Computed values

molybdenum phosphide in P-6m2, Be dissolved, chemical-potential range limited by precipitation of the pure elements or by vacancies forming spontaneously, without other compounds as competing phases by optB86b-vdW on r²SCAN geometries (remark: the same calculation in r2SCAN missed its lab check) -> Mo-rich equilibrium activation enthalpy of diffusion via V_P, with its most stable site as the zero of energy 3.86 eV, equilibrium activation energy Q for diffusion via P vacancies in the P-rich limit, measured from its lowest-energy site 5.51 eV